- hydroxylated α-cristobalite SiO2(101) (single silanols, 4.9 OH/nm²), gain peak (mostly the O-H stretch of hydrogen-bonded OH bonded to Si; the higher in wavenumber of 2 such) in the infrared difference spectrum (after less before, reacting groups only, field normal to the surface, 20 cm-1 line width) of the step O-SiMe3* + Sn(NMe2)4 → O-Sn(NMe2)3* + SiMe3(NMe2) (earlier: SiMe3(NMe2) binds at O-H and loses NMe2 as HNMe2), 1.6 nm² cell: r2SCAN+rVV10 (remark: such values missed their lab check in r2SCAN+rVV10; the product may have lower forms) harmonic frequency 3216 1/cm